DFT results

ZnB2C8N8 (P-3m1, trigonal)
functional: r2SCAN+rVV10
E_f: 0.2 eV per atom

MnTi2O4 (P41)
functional: r2SCAN+U+rVV10
E_f: -2.9 eV per atom

MnFe3Si2 (P-3m1, trigonal)
functional: r²SCAN
V/N: 11 Å³/atom

Cs2PuO4 (I4/mmm, tetragonal)
functional: r²SCAN
maximum magnetic moment on an individual atom: 1.90 μ_B
magnetisation μ0M: 0.00 T
energy of the lowest non-ferromagnetic order relative to the ferromagnetic state: -16 meV per magnetic atom

AuSbTe (P3m1, trigonal)
functional: r2SCAN+rVV10
shear modulus μ: 34 GPa
Young's modulus (Y): 88 GPa

Gd2CuP2 (P6_3/mmc, hexagonal)
functional: r²SCAN
maximum magnetic moment on an individual atom: 7.05 μ_B
magnetisation μ0M: 0.00 T
unsigned degree of spin polarisation at EF: 0.0 %
energy of the lowest non-ferromagnetic order relative to the ferromagnetic state: -6 meV per magnetic atom

Pa3Os2RhP3 (I4_1md, tetragonal)
functional: r²SCAN
theoretical Eg: 0.0 eV

RbTlTe (F-43m, cubic)
functional: HSE
theoretical Eg: 1.7 eV

TlTi2SbO6 (R3, rhombohedral)
functional: r2SCAN+rVV10
shear modulus μ: 27 GPa
Young's modulus (Y): 66 GPa

La3Sb2Te4 (Pmmn, orthorhombic)
functional: r²SCAN
D_calc: 6.78 g/cc
energy relative to competing phases: 0 meV/atom
cohesive energy (E_coh): 4.43 eV per atom
DOS at EF: 0.16 per eV per atom

Ni12Fe11TiO32 (R32, rhombohedral)
functional: r2SCAN+U
E_f: -1.6 eV per atom

rhombohedral BiFeO3
functional: PBEsol, harmonic
PBEsol frequency of the lowest zone-center optical mode (imaginary given as negative): 89 cm-1
ω_max(Γ) (PBEsol, no NAC): 562 cm-1
min ωph(q) over cell-doubling q (PBEsol, < 0 if imaginary): 47 cm-1
PBEsol frequency of the most unstable phonon mode (negative, or 0 if no mode is unstable): 0 cm-1
ω_max (PBEsol phonons): 562 cm-1
average phonon frequency (PBEsol): 278 cm-1
expt.: highest zone-centre phonon 525 cm⁻¹ (rhombohedral R3c, bulk sample, E mode, Raman spectroscopy)

Lu2In2Hf3O12 (P-1, triclinic)
functional: r²SCAN
shear modulus μ: 76 GPa
Young's modulus (Y): 199 GPa

Pu2O2S (P-3m1)
functional: r²SCAN
D_calc: 10.17 g/cc
cohesive energy (E_coh): 6.14 eV per atom
expt.: density 9.95 g/cm³ (X-ray)

Mn2FeO2(AsO4) (P-1, triclinic)
functional: r2SCAN+U
E_f: -1.8 eV per atom

Sr3Sc4O9 (R3, rhombohedral)
functional: GGA-PBE
E_f: -3.2 eV per atom